Relaxed structures from a DFT study of these cases:
- a Ge dangling bond (backed by two Ge and one Si) with N in place of the Ge near the interface of SiO2 on relaxed Si0.25Ge0.75(001)
- a Ge dangling bond (backed by two Ge and one Si) near the interface of SiO2 on relaxed Si0.25Ge0.75(001)

They can include metastable forms and reference structures, such as a clean host or a free molecule. Learned potentials proposed many of the starting structures, and made any amorphous part.

A periodic cell (Ge69H3NO72Si66), relaxed in HSE06:
211
Lattice="11.2212 0 0 0 11.2212 0 0.0683 0.5976 30.4881" pbc="T T T"
Si 5.257 10.944 0.014
O 10.469 5.575 0.057
O 11.019 0.34 0.363
O 3.719 0.015 0.505
Ge 1.609 7.373 0.495
O 5.55 9.419 0.515
Si 4.805 4.637 0.669
Si 6.635 6.298 0.72
Si 9.901 10.423 0.729
Si 0.919 1.455 0.807
N 6.341 0.865 0.863
Si 9.595 4.463 0.86
Si 5.862 8.331 1.702
Ge 7.95 0.2 1.817
Si 2.732 0.344 1.802
Ge 5.659 2.521 1.753
Ge 2.874 5.7 1.847
Ge 11.178 8.641 1.918
Ge 10.991 3.003 2.1
Ge 8.25 5.662 2.325
Ge 4.232 7.208 3.224
Ge 1.401 4.354 3.332
Ge 6.987 9.762 3.326
Ge 1.504 9.973 3.251
Ge 4.1 1.524 3.358
Ge 9.516 1.539 3.372
Ge 9.792 7.218 3.401
Ge 6.927 4.006 3.461
Ge 11.139 0.095 4.633
Ge 5.509 5.641 4.681
Si 2.839 8.562 4.694
Ge 5.517 11.226 4.696
Si 2.777 2.971 4.751
Ge 11.196 5.744 4.758
Si 8.439 8.569 4.81
Si 8.363 2.874 4.947
Ge 1.341 1.539 6.066
Si 4.132 4.322 6.149
Ge 6.998 7.086 6.07
Ge 1.42 7.178 6.102
Si 4.148 9.898 6.135
Si 9.813 9.942 6.14
Ge 6.938 1.428 6.17
Si 9.795 4.324 6.157
Ge 5.543 2.917 7.529
Ge 11.194 2.94 7.532
Ge 2.781 5.736 7.539
Ge 8.406 5.717 7.536
Ge 5.576 8.517 7.494
Ge 11.209 8.562 7.536
Ge 2.765 11.329 7.5
Ge 8.419 11.299 7.557
Ge 4.143 1.534 8.971
Ge 9.796 1.534 8.972
Ge 1.393 4.316 8.971
Ge 7.007 4.292 8.962
Ge 4.179 7.151 8.965
Ge 9.783 7.155 8.969
Ge 1.407 9.933 8.989
Ge 7.005 9.892 8.957
Si 8.435 2.937 10.362
Si 2.804 2.96 10.374
Ge 5.575 5.715 10.362
Ge 11.18 5.708 10.374
Si 8.395 8.549 10.368
Si 2.823 8.554 10.378
Ge 5.595 11.334 10.362
Ge 11.207 11.344 10.401
Si 4.178 4.33 11.749
Ge 1.418 7.124 11.743
Si 4.208 9.931 11.741
Si 9.768 9.927 11.72
Ge 1.432 1.58 11.784
Ge 7.045 1.563 11.761
Si 9.791 4.297 11.758
Ge 6.997 7.15 11.755
Ge 5.63 3.027 13.145
Ge 8.402 5.7 13.125
Ge 11.154 8.524 13.075
Ge 2.889 11.366 13.14
Ge 11.22 2.987 13.204
Ge 2.807 5.691 13.193
Ge 5.564 8.551 13.181
Ge 8.456 11.34 13.167
Ge 1.374 9.941 14.407
Ge 9.81 7.069 14.54
Ge 4.322 1.587 14.578
Ge 9.822 1.578 14.622
Ge 4.126 7.164 14.635
Ge 7.063 9.904 14.577
Ge 1.432 4.321 14.721
Ge 6.982 4.441 14.667
Si 8.5 8.517 15.925
Si 2.647 8.584 15.907
Ge 0.087 11.344 15.945
Si 2.882 2.866 16.049
Si 8.42 3.009 15.972
Ge 5.748 11.362 16.006
Ge 11.225 5.805 16.116
Ge 5.577 5.912 16.147
Ge 3.756 10.358 17.031
Si 2.044 0.864 17.141
Si 10.31 9.505 17.089
Si 0.82 7.821 17.241
Si 7.227 1.552 17.349
Si 4.288 4.281 17.386
Ge 9.906 4.191 17.474
Si 7.082 7.385 17.454
H 10.931 3.145 17.942
O 8.455 0.915 18.268
O 7.785 6.277 18.403
O 3.36 5.084 18.517
O 6.532 8.543 18.497
H 3.963 9.974 18.495
Si 5.564 2.658 18.567
O 9.897 9.938 18.626
O 1.876 0.843 18.803
O 1.011 7.69 18.886
O 4.388 1.58 18.966
Si 8.907 5.474 19.24
Si 9.05 11.101 19.361
Si 2.967 1.595 19.737
O 0.961 5.216 19.665
Si 2.458 4.647 19.79
O 9.983 6.55 19.818
O 2.366 3.067 19.89
O 6.172 3.186 19.972
Si 0.363 6.686 19.978
Si 6.695 9.194 19.974
O 7.741 10.42 20.034
O 10.043 0.634 20.421
O 8.168 4.78 20.511
O 5.247 9.727 20.499
Si 6.73 4.248 21.035
O 5.648 5.442 21.144
O 7.202 8.083 21.054
O 3.231 1.019 21.205
O 3.056 5.174 21.183
O 4.055 7.551 21.323
O 0.744 7.154 21.471
Si 4.283 6.017 21.768
Si 4.47 9.048 21.76
Si 10.619 11.502 21.908
O 10.134 9.974 22.095
O 3.165 9.867 22.218
O 1 11.515 22.231
O 6.899 3.481 22.433
Si 2.615 11.386 22.418
Si 6.989 8.11 22.663
O 5.588 8.899 22.948
O 9.903 1.268 22.961
Si 0.579 6.94 23.06
O 6.945 6.604 23.224
O 11.146 5.511 23.413
O 4.241 5.891 23.379
O 8.191 8.84 23.417
Si 9.746 9.204 23.446
O 10.744 7.985 23.65
O 3.2 0.667 23.846
O 1.984 7.127 23.828
Si 6.65 3.089 23.978
O 5.283 2.263 24.171
Si 9.418 1.993 24.318
O 9.907 3.506 24.259
O 7.809 2.056 24.432
Si 3.245 6.421 24.544
Si 10.194 5.027 24.624
Si 7.238 6.008 24.703
O 9.938 10.155 24.693
O 6.648 4.495 24.811
O 8.845 5.898 24.823
Si 4.129 1.438 24.943
O 2.764 5.149 25.404
O 4.007 7.497 25.484
O 10.026 1.276 25.641
O 3.172 2.538 25.634
O 6.593 7.073 25.767
Si 10.443 10.967 25.947
O 10.984 5.107 26.019
O 4.763 11.702 26.109
O 0.826 10.799 26.159
Si 3.196 3.954 26.391
Si 5.259 7.704 26.502
O 4.652 4.266 27.003
O 5.299 9.264 27.003
O 9.717 10.333 27.247
Si 4.652 10.726 27.427
O 2.206 3.868 27.643
Si 10.719 5.056 27.596
Si 1.539 11.053 27.602
O 3.052 10.534 27.662
O 5.056 6.766 27.809
O 1.365 1.403 27.86
O 9.209 5.543 27.941
O 10.953 3.548 28.167
Si 5.239 5.195 28.174
O 6.778 4.726 28.315
O 0.556 6.085 28.271
Si 1.198 2.892 28.415
Si 10.34 9.773 28.625
O 0.678 10.238 28.707
O 10.348 8.177 28.805
O 5.274 11.374 28.822
Si 8.05 5.376 29.053
Si 0.13 7.078 29.478
O 4.478 4.966 29.582
O 7.509 6.766 29.739
O 9.45 10.416 29.8
O 1.544 2.849 29.983
O 8.634 4.402 30.231
H 2.703 8.994 30.484

A periodic cell (Ge69H3NO72Si66, charge -1, net moment 1 μB), relaxed in HSE06:
211
Lattice="11.2212 0 0 0 11.2212 0 0.0683 0.5976 30.4881" pbc="T T T"
O 10.45 5.587 0.082
O 11.029 0.33 0.36
Ge 1.598 7.391 0.531
O 5.458 9.316 0.491
O 3.713 11.209 0.48
Si 4.821 4.64 0.737
Si 6.64 6.288 0.745
N 6.367 0.732 0.782
Si 0.924 1.446 0.81
Si 9.913 10.415 0.757
Si 9.592 4.458 0.884
Ge 5.768 2.54 1.683
Si 5.844 8.304 1.721
Ge 7.941 0.162 1.766
Si 2.764 0.361 1.791
Ge 2.877 5.717 1.846
Ge 11.184 8.662 1.943
Ge 10.995 2.994 2.109
Ge 8.252 5.661 2.352
Ge 4.16 1.587 3.301
Ge 1.407 4.365 3.328
Ge 4.222 7.21 3.252
Ge 6.987 9.765 3.319
Ge 1.515 10.009 3.257
Ge 9.489 1.529 3.354
Ge 9.791 7.231 3.408
Ge 6.866 4.056 3.486
Ge 11.137 0.13 4.634
Si 2.804 2.981 4.73
Ge 5.523 5.695 4.732
Si 2.841 8.591 4.702
Ge 5.517 11.256 4.669
Ge 11.199 5.754 4.756
Si 8.434 8.585 4.816
Si 8.348 2.904 4.922
Ge 1.357 1.567 6.059
Si 9.789 4.335 6.148
Ge 6.999 7.132 6.109
Ge 1.42 7.195 6.101
Si 4.159 9.932 6.131
Si 9.816 9.963 6.135
Ge 6.942 1.447 6.158
Si 4.134 4.344 6.151
Ge 5.547 2.933 7.525
Ge 11.199 2.963 7.523
Ge 8.41 5.733 7.539
Ge 2.78 5.753 7.541
Ge 5.58 8.568 7.512
Ge 11.207 8.579 7.533
Ge 2.772 11.354 7.497
Ge 8.42 11.321 7.552
Ge 4.147 1.555 8.975
Ge 9.801 1.556 8.966
Ge 1.391 4.337 8.974
Ge 7.01 4.307 8.962
Ge 4.181 7.176 8.961
Ge 9.785 7.172 8.972
Ge 7.009 9.928 8.973
Ge 1.412 9.951 8.982
Si 2.805 2.981 10.375
Si 8.439 2.954 10.366
Ge 5.576 5.734 10.358
Ge 11.181 5.728 10.38
Si 2.825 8.573 10.379
Si 8.397 8.569 10.371
Ge 5.597 11.364 10.375
Ge 11.209 11.361 10.394
Si 4.179 4.351 11.749
Ge 1.421 7.143 11.745
Si 4.21 9.95 11.743
Si 9.773 9.945 11.72
Ge 1.433 1.595 11.781
Ge 7.049 1.585 11.772
Si 9.792 4.316 11.761
Ge 6.997 7.166 11.754
Ge 5.631 3.048 13.149
Ge 8.4 5.715 13.129
Ge 11.156 8.541 13.077
Ge 2.887 11.381 13.141
Ge 11.221 3.002 13.204
Ge 2.808 5.708 13.195
Ge 5.564 8.565 13.181
Ge 8.458 11.355 13.169
Ge 1.374 9.954 14.412
Ge 9.811 7.085 14.542
Ge 4.322 1.601 14.577
Ge 9.824 1.591 14.624
Ge 4.125 7.179 14.638
Ge 7.066 9.915 14.577
Ge 1.433 4.334 14.721
Ge 6.981 4.455 14.674
Si 8.5 8.529 15.93
Si 2.646 8.595 15.913
Ge 0.085 11.355 15.95
Si 8.418 3.018 15.977
Ge 5.748 11.372 16.004
Si 2.88 2.877 16.05
Ge 11.225 5.818 16.118
Ge 5.572 5.925 16.15
Ge 3.756 10.371 17.033
Si 2.042 0.874 17.141
Si 10.31 9.516 17.095
Si 0.819 7.831 17.248
Si 7.224 1.557 17.349
Si 4.283 4.291 17.387
Ge 9.904 4.203 17.476
Si 7.078 7.393 17.453
H 10.928 3.159 17.953
O 8.441 0.92 18.287
O 7.777 6.286 18.409
O 3.349 5.082 18.526
O 6.527 8.55 18.498
H 3.959 9.998 18.502
Si 5.561 2.667 18.561
O 9.897 9.948 18.635
O 1.872 0.848 18.805
O 1.01 7.696 18.897
O 4.383 1.596 18.974
Si 8.902 5.483 19.24
Si 9.043 11.104 19.372
Si 2.961 1.599 19.741
O 0.949 5.22 19.674
Si 2.445 4.646 19.795
O 9.976 6.563 19.82
O 2.35 3.067 19.906
O 6.188 3.185 19.963
Si 0.356 6.693 19.984
Si 6.692 9.189 19.979
O 7.741 10.412 20.05
O 10.032 0.636 20.438
O 8.167 4.792 20.516
O 5.246 9.723 20.508
Si 6.73 4.249 21.03
O 5.636 5.433 21.131
O 7.192 8.066 21.05
O 3.229 1.011 21.205
O 3.043 5.173 21.187
O 4.051 7.544 21.325
O 0.728 7.158 21.48
Si 4.277 6.009 21.767
Si 4.47 9.04 21.766
Si 10.616 11.502 21.922
O 10.122 9.979 22.116
O 3.165 9.86 22.222
O 1 11.504 22.226
O 6.896 3.478 22.427
Si 2.613 11.379 22.418
Si 6.984 8.082 22.66
O 9.923 1.279 22.979
O 5.589 8.882 22.951
Si 0.57 6.937 23.07
O 6.933 6.576 23.217
O 11.115 5.517 23.415
O 4.243 5.873 23.375
O 8.195 8.796 23.409
Si 9.738 9.199 23.464
O 10.768 8.007 23.676
O 3.192 0.663 23.845
O 1.983 7.093 23.825
Si 6.644 3.075 23.969
O 5.282 2.24 24.149
Si 9.419 1.992 24.338
O 9.916 3.503 24.301
O 7.809 2.05 24.418
Si 3.243 6.388 24.546
Si 10.188 5.032 24.647
Si 7.222 5.988 24.703
O 9.872 10.156 24.712
O 6.634 4.474 24.809
O 8.828 5.887 24.826
Si 4.136 1.419 24.941
O 2.776 5.109 25.396
O 3.994 7.466 25.484
O 10.002 1.268 25.663
O 3.196 2.517 25.651
O 6.577 7.049 25.759
O 10.984 5.149 26.032
Si 10.408 10.953 25.967
O 0.792 10.78 26.142
O 4.78 11.668 26.082
Si 3.205 3.933 26.411
Si 5.245 7.672 26.505
O 4.647 4.254 27.044
O 5.29 9.234 26.972
O 9.698 10.323 27.271
Si 4.64 10.689 27.402
O 2.189 3.852 27.636
Si 10.714 5.059 27.614
O 3.033 10.511 27.596
Si 1.524 11.038 27.579
O 1.354 1.39 27.832
O 5.044 6.749 27.815
O 9.204 5.542 27.947
O 10.937 3.532 28.138
Si 5.234 5.186 28.222
O 6.78 4.729 28.325
O 0.559 6.059 28.313
Si 1.18 2.874 28.405
Si 10.342 9.755 28.643
O 0.679 10.228 28.693
O 10.359 8.158 28.789
O 5.251 11.303 28.795
Si 8.05 5.379 29.073
Si 0.133 7.075 29.509
O 4.488 4.975 29.631
O 7.509 6.769 29.751
O 9.469 10.386 29.829
O 1.525 2.835 29.968
O 8.645 4.403 30.237
H 2.674 9.006 30.475
Si 5.316 11.457 30.483

A periodic cell (Ge69H3NO72Si66, charge -2), relaxed in HSE06:
211
Lattice="11.2212 0 0 0 11.2212 0 0.0683 0.5976 30.4881" pbc="T T T"
O 10.445 5.617 0.154
O 3.824 0.042 0.447
N 6.655 0.212 0.358
O 11.106 0.298 0.376
Ge 1.624 7.4 0.547
O 5.135 9.107 0.483
Si 0.977 1.447 0.805
Si 4.842 4.707 0.83
Si 6.669 6.314 0.79
Si 10.002 10.372 0.777
Si 9.61 4.451 0.936
Ge 7.911 11.221 1.595
Si 2.891 0.444 1.742
Si 5.772 8.286 1.74
Ge 5.983 2.82 1.842
Ge 2.888 5.757 1.888
Ge 0.053 8.688 1.996
Ge 11.023 2.975 2.131
Ge 8.286 5.7 2.392
Ge 9.422 1.528 3.293
Ge 4.253 1.728 3.264
Ge 1.409 4.387 3.34
Ge 4.207 7.241 3.324
Ge 6.948 9.794 3.305
Ge 1.585 10.116 3.26
Ge 9.82 7.284 3.422
Ge 6.854 4.252 3.656
Ge 11.133 0.206 4.613
Ge 5.525 0.113 4.652
Si 2.824 3.013 4.735
Si 2.848 8.672 4.73
Ge 11.209 5.79 4.77
Si 8.429 8.641 4.807
Si 8.376 2.962 4.917
Ge 5.511 5.828 4.869
Ge 1.363 1.614 6.061
Ge 1.429 7.244 6.107
Si 4.186 10.006 6.141
Si 9.829 10.017 6.121
Ge 6.964 1.502 6.151
Si 4.128 4.385 6.184
Si 9.803 4.376 6.166
Ge 7.02 7.234 6.177
Ge 2.777 0.185 7.503
Ge 5.557 2.969 7.532
Ge 11.214 3.007 7.537
Ge 11.204 8.621 7.531
Ge 8.432 11.368 7.549
Ge 2.777 5.799 7.562
Ge 8.42 5.777 7.556
Ge 5.591 8.656 7.553
Ge 4.153 1.598 8.985
Ge 9.81 1.599 8.97
Ge 7.016 4.345 8.969
Ge 1.394 4.381 8.994
Ge 4.19 7.224 8.967
Ge 9.791 7.216 8.984
Ge 1.417 9.99 8.979
Ge 7.026 9.996 9.001
Si 2.811 3.02 10.387
Si 8.443 2.99 10.372
Ge 5.58 5.771 10.361
Ge 11.178 5.766 10.394
Si 2.825 8.611 10.383
Si 8.402 8.61 10.384
Ge 5.6 11.413 10.395
Ge 11.213 11.395 10.395
Ge 1.425 7.177 11.75
Si 4.213 9.983 11.748
Si 9.781 9.98 11.728
Ge 1.436 1.627 11.784
Ge 7.054 1.625 11.784
Si 9.792 4.348 11.77
Si 4.185 4.388 11.757
Ge 7 7.197 11.758
Ge 8.398 5.742 13.137
Ge 11.159 8.569 13.081
Ge 2.885 11.406 13.145
Ge 11.221 3.028 13.207
Ge 5.632 3.08 13.156
Ge 2.807 5.738 13.198
Ge 5.563 8.59 13.182
Ge 8.46 11.384 13.172
Ge 1.376 9.975 14.418
Ge 9.816 7.109 14.543
Ge 4.323 1.624 14.575
Ge 9.826 1.614 14.626
Ge 4.124 7.204 14.64
Ge 7.07 9.934 14.573
Ge 1.434 4.358 14.72
Ge 6.981 4.476 14.683
Si 8.499 8.546 15.93
Si 2.644 8.613 15.921
Si 2.874 2.891 16.046
Si 8.416 3.03 15.982
Ge 0.079 11.371 15.952
Ge 5.748 11.385 15.994
Ge 11.226 5.837 16.119
Ge 5.562 5.94 16.149
Ge 3.758 10.39 17.031
Si 2.038 0.885 17.132
Si 10.308 9.53 17.1
Si 7.218 1.559 17.343
Si 0.818 7.845 17.257
Si 4.272 4.301 17.38
Si 7.072 7.401 17.438
Ge 9.904 4.217 17.471
H 10.926 3.175 17.957
O 8.415 0.92 18.307
O 7.771 6.296 18.398
Si 5.552 2.672 18.538
O 3.325 5.073 18.523
O 6.515 8.557 18.483
H 3.962 10.028 18.502
O 9.895 9.959 18.642
O 1.863 0.843 18.797
O 1.01 7.702 18.909
O 4.369 1.614 18.968
Si 8.897 5.496 19.228
Si 9.028 11.101 19.383
Si 2.948 1.595 19.734
O 0.925 5.218 19.667
Si 2.417 4.634 19.786
O 9.963 6.58 19.811
O 2.319 3.055 19.91
O 6.21 3.173 19.932
Si 0.343 6.696 19.985
Si 6.684 9.17 19.972
O 7.738 10.387 20.062
O 10.007 0.63 20.459
O 8.162 4.805 20.505
O 5.242 9.704 20.509
Si 6.727 4.244 21.001
O 7.172 8.02 21.02
O 5.612 5.41 21.083
O 3.226 0.989 21.189
O 3.015 5.159 21.178
O 4.036 7.521 21.307
O 0.704 7.143 21.489
Si 4.262 5.983 21.742
Si 4.467 9.008 21.759
Si 10.61 11.485 21.932
O 10.109 9.966 22.133
O 3.166 9.834 22.213
O 0.999 11.469 22.195
O 6.891 3.469 22.393
Si 2.608 11.353 22.4
Si 6.975 8.013 22.632
O 5.59 8.826 22.937
O 9.961 1.269 23.006
Si 0.555 6.908 23.079
O 6.917 6.505 23.185
O 4.249 5.825 23.344
O 11.066 5.503 23.413
O 8.206 8.696 23.368
Si 9.724 9.166 23.47
O 10.805 8.018 23.704
O 3.17 0.64 23.826
O 1.978 7.003 23.816
Si 6.629 3.035 23.924
O 5.275 2.183 24.073
O 7.806 2.026 24.365
Si 9.415 1.967 24.359
O 9.945 3.467 24.372
Si 3.24 6.295 24.527
Si 10.18 5.012 24.676
Si 7.196 5.922 24.679
O 9.754 10.125 24.722
O 6.597 4.415 24.786
O 8.796 5.831 24.818
Si 4.161 1.358 24.909
O 2.813 4.993 25.355
O 3.969 7.366 25.477
O 9.923 1.222 25.697
O 3.264 2.439 25.686
O 6.552 6.971 25.732
O 10.978 5.201 26.05
Si 10.334 10.905 25.974
O 4.84 11.576 25.989
O 0.724 10.754 26.072
Si 3.234 3.863 26.429
Si 5.225 7.579 26.488
O 5.283 9.146 26.873
O 4.64 4.207 27.119
O 9.681 10.253 27.289
Si 4.619 10.585 27.295
O 3.001 10.443 27.383
Si 1.509 10.993 27.484
O 2.155 3.803 27.593
Si 10.706 5.031 27.635
O 1.348 1.338 27.787
O 5.034 6.698 27.821
O 9.202 5.527 27.969
O 10.909 3.473 28.069
Si 5.235 5.15 28.293
Si 1.15 2.821 28.365
O 6.79 4.718 28.366
O 0.57 5.963 28.394
Si 10.385 9.686 28.636
O 0.72 10.163 28.618
O 5.164 11.114 28.71
O 10.409 8.088 28.756
Si 8.058 5.377 29.113
Si 0.156 7.033 29.553
O 4.517 4.979 29.715
O 7.516 6.772 29.778
O 1.496 2.822 29.923
O 9.578 10.308 29.857
O 8.682 4.412 30.266
H 2.685 9.001 30.449
Si 5.35 11.248 30.389

A periodic cell (Ge69H3NO72Si66, charge +1, net moment 1 μB), relaxed in HSE06:
211
Lattice="11.2212 0 0 0 11.2212 0 0.0683 0.5976 30.4881" pbc="T T T"
Si 5.258 10.94 0
O 10.481 5.573 0.054
O 11.023 0.344 0.366
O 3.723 0.013 0.504
Ge 1.61 7.373 0.468
O 5.556 9.418 0.512
Si 4.803 4.635 0.654
Si 6.64 6.29 0.709
Si 9.905 10.423 0.711
Si 0.92 1.46 0.803
Si 9.6 4.462 0.841
N 6.342 0.861 0.859
Ge 5.659 2.518 1.735
Si 5.865 8.33 1.695
Ge 7.949 0.197 1.803
Si 2.739 0.343 1.798
Ge 2.871 5.7 1.828
Ge 11.182 8.637 1.897
Ge 10.987 3.006 2.102
Ge 8.258 5.661 2.318
Ge 4.226 7.206 3.208
Ge 1.502 9.97 3.234
Ge 4.105 1.528 3.349
Ge 1.405 4.357 3.318
Ge 6.993 9.759 3.316
Ge 9.508 1.54 3.359
Ge 6.934 4.002 3.442
Ge 9.797 7.219 3.384
Ge 11.141 0.095 4.626
Si 2.782 2.972 4.746
Ge 5.512 5.646 4.672
Si 2.841 8.563 4.688
Ge 5.523 11.228 4.691
Ge 11.199 5.746 4.754
Si 8.44 8.568 4.807
Si 8.361 2.874 4.949
Ge 1.343 1.54 6.053
Si 4.138 4.323 6.137
Si 9.797 4.324 6.144
Ge 7.001 7.084 6.06
Ge 1.424 7.179 6.092
Si 4.151 9.899 6.122
Si 9.817 9.941 6.128
Ge 6.939 1.426 6.165
Ge 5.543 2.919 7.535
Ge 11.197 2.939 7.534
Ge 2.787 5.737 7.542
Ge 8.407 5.716 7.541
Ge 5.579 8.518 7.498
Ge 11.211 8.563 7.539
Ge 2.769 11.33 7.502
Ge 8.424 11.295 7.561
Ge 4.144 1.533 8.969
Ge 9.797 1.535 8.967
Ge 1.397 4.316 8.964
Ge 7.008 4.292 8.96
Ge 4.182 7.153 8.961
Ge 9.785 7.156 8.964
Ge 1.41 9.934 8.984
Ge 7.006 9.893 8.954
Si 8.436 2.936 10.373
Si 2.804 2.96 10.384
Ge 5.578 5.717 10.375
Ge 11.185 5.709 10.383
Si 8.397 8.548 10.378
Si 2.824 8.554 10.388
Ge 5.597 11.334 10.374
Ge 11.211 11.346 10.409
Ge 1.421 7.124 11.747
Si 4.21 9.93 11.744
Si 9.77 9.929 11.721
Ge 1.432 1.58 11.788
Ge 7.045 1.563 11.768
Si 4.178 4.33 11.753
Si 9.794 4.299 11.759
Ge 6.998 7.152 11.761
Ge 8.404 5.7 13.137
Ge 11.155 8.525 13.087
Ge 5.631 3.028 13.159
Ge 11.22 2.989 13.217
Ge 2.808 5.69 13.207
Ge 5.564 8.552 13.195
Ge 8.458 11.34 13.18
Ge 2.891 11.366 13.151
Ge 1.377 9.94 14.414
Ge 9.811 7.069 14.55
Ge 4.322 1.585 14.588
Ge 9.824 1.578 14.633
Ge 4.126 7.163 14.646
Ge 7.064 9.904 14.586
Ge 1.432 4.32 14.733
Ge 6.984 4.443 14.678
Si 8.499 8.516 15.935
Si 2.648 8.585 15.917
Si 8.422 3.012 15.985
Ge 0.089 11.341 15.955
Ge 5.749 11.362 16.018
Si 2.884 2.865 16.059
Ge 11.222 5.803 16.131
Ge 5.579 5.912 16.16
Ge 3.758 10.357 17.043
Si 10.309 9.503 17.099
Si 2.046 0.863 17.151
Si 0.82 7.822 17.251
Si 7.229 1.553 17.359
Si 4.288 4.281 17.397
Ge 9.908 4.189 17.494
Si 7.082 7.387 17.469
H 10.937 3.14 17.945
O 8.462 0.913 18.261
O 7.787 6.271 18.403
O 3.358 5.091 18.516
O 6.533 8.544 18.503
H 3.965 9.974 18.506
Si 5.563 2.656 18.581
O 9.892 9.934 18.631
O 1.877 0.84 18.807
O 1.013 7.693 18.891
O 4.388 1.577 18.972
Si 8.906 5.478 19.256
Si 9.049 11.102 19.367
Si 2.965 1.596 19.745
O 0.96 5.219 19.66
Si 2.457 4.651 19.792
O 9.984 6.557 19.819
O 2.366 3.07 19.878
O 6.18 3.19 19.976
Si 0.365 6.688 19.985
Si 6.692 9.2 19.984
O 7.733 10.431 20.031
O 10.044 0.637 20.419
O 8.168 4.785 20.523
O 5.241 9.729 20.501
Si 6.729 4.252 21.046
O 5.646 5.444 21.147
O 7.205 8.093 21.062
O 3.223 1.024 21.213
O 3.055 5.172 21.183
O 4.05 7.552 21.319
O 0.752 7.151 21.474
Si 4.28 6.021 21.77
Si 4.463 9.049 21.762
Si 10.613 11.498 21.909
O 10.127 9.968 22.083
O 3.156 9.867 22.215
O 0.992 11.515 22.235
O 6.895 3.48 22.44
Si 2.606 11.385 22.423
Si 6.986 8.118 22.672
O 9.885 1.258 22.958
O 5.579 8.899 22.951
Si 0.574 6.935 23.063
O 6.948 6.609 23.226
O 11.148 5.502 23.409
O 4.236 5.899 23.38
O 8.181 8.858 23.428
Si 9.741 9.203 23.44
O 10.722 7.97 23.638
O 3.194 0.663 23.85
O 1.974 7.131 23.837
Si 6.643 3.09 23.985
O 5.27 2.272 24.175
O 9.888 3.503 24.24
Si 9.404 1.989 24.313
O 7.796 2.05 24.439
Si 3.238 6.424 24.546
Si 10.189 5.018 24.614
Si 7.24 6.009 24.704
O 9.969 10.157 24.678
O 6.647 4.497 24.815
O 8.847 5.897 24.826
Si 4.121 1.438 24.943
O 2.76 5.146 25.401
O 4.003 7.495 25.49
O 10.022 1.28 25.636
O 3.159 2.53 25.642
O 6.593 7.072 25.769
Si 10.45 10.973 25.936
O 10.982 5.08 26.01
O 4.76 11.7 26.107
O 0.832 10.816 26.163
Si 3.189 3.951 26.386
Si 5.258 7.703 26.501
O 4.648 4.261 26.997
O 5.3 9.262 27.006
O 9.72 10.33 27.232
Si 4.652 10.723 27.421
O 2.205 3.872 27.646
Si 10.717 5.047 27.585
Si 1.542 11.054 27.607
O 3.054 10.534 27.672
O 5.057 6.764 27.811
O 1.368 1.4 27.891
O 9.21 5.54 27.935
O 10.953 3.549 28.179
Si 5.235 5.192 28.162
O 6.774 4.719 28.314
O 0.551 6.088 28.253
Si 1.201 2.897 28.419
Si 10.337 9.772 28.609
O 0.677 10.228 28.704
O 10.334 8.177 28.808
O 5.279 11.375 28.818
Si 8.049 5.37 29.039
Si 0.124 7.077 29.457
O 4.476 4.961 29.575
O 7.512 6.761 29.733
O 9.448 10.424 29.786
O 1.547 2.867 29.994
O 8.633 4.402 30.225
H 2.709 8.996 30.474
